| Compound | Symmetry | Case | Method | Remark | Result |
|---|---|---|---|---|---|
| Ta2Mn3Au | P63/mmc | - | PBEsol | - | formation energy -0.1 eV per atom |
| HgPbSe | P3m1 | - | OFR2 | - | formation energy -0.3 eV per atom |
| HfTiCl6 | Fm-3m | - | PBEsol | - | density of states within about 0.2 eV of the Fermi level 0.592 states/eV per atom; spin polarisation near the Fermi level 76.72 %; shear modulus (Hill average) 25.38 GPa; Young's modulus (Hill average) 64.14 GPa; elastic constant C11 117.7 GPa; elastic constant C12 9.02 GPa |
| CoPt4Fe3 | I4/mmm | - | PET-OMat-S (machine-learned potential) | not the ground state | formation energy -0.2 eV per atom |
| HfW2Se8 | P-3m1 | - | PET-OMAD-S+D3(BJ) (machine-learned potential) | - | lowest optical phonon at the zone centre (negative if imaginary) 13.60 cm⁻¹ |
| Be3HgS4 | P-43m | - | PET-OMat-S (machine-learned potential) | - | longitudinal speed of sound in a polycrystal 5.507 km/s; transverse speed of sound in a polycrystal 2.967 km/s; elastic Debye temperature 381.8 K |
| CaSrTi2O6 | I-42m | at a pressure of 4 GPa | HSE06 | - | theoretical smallest direct gap 3.742 eV |
| ReMo3SSe7 | P3m1 | - | rVV10 | - | formation energy -0.5 eV per atom |
| WMoC | Pca21 | -1.6% uniaxial strain parallel to [001] | MACE-MPA-0 (machine-learned potential) | - | energy relative to the unstrained cell 3.274 meV/atom; uniaxial stress, positive in tension -5.219 GPa |
| K3TaSeTe3 | Cmc21 | Cm order with 39% unlike pairs | AM05 | doubtful: it includes the strain energy of another functional's geometry | energy relative to the R3m order 1.524 meV/atom |
| Ni2CuAl4 | C2/m | - | MS-B86bl | - | density of states within about 0.2 eV of the Fermi level 0.337 states/eV per atom |
| LaNb2Al4 | I4/mmm | - | PBEsol | without LO-TO splitting | highest zone-center phonon 337 cm⁻¹ |